Computed values

We ran MEAM (force field) on body-centered cubic Rh and found that its energy relative to fcc is 272.8 meV per atom.